First-principles data

Crystal & Symmetry & Functional & Calculated band gap [eV] \\
\hline
WO2 & P2_1/m & DFT-r2SCAN & 0.00 \\
AgGa2AsP4 & I-42m & an optimally tuned hybrid with spin-orbit coupling & 1.35 \\
Sr2LaAlGe2O9 & P3m1 & DFT-HSE06 & 3.78 \\
Na2LiCa3Mg3Sb2AsTe3 & P31m & TASK & 2.87 \\
TlGa3O6 & Cm & DFT-HSE06 & 2.67 \\
Sr3Mg6Si5 & P63/m & DFT-HSE06 & 0.43 \\
Cs2TlGaTe4 & C2/c & DFT-HSE06 & 1.41 \\
ordered Ga0.5Al0.5SiAs & P3m1 & DD-r²SCANH with spin-orbit coupling & 1.57 \\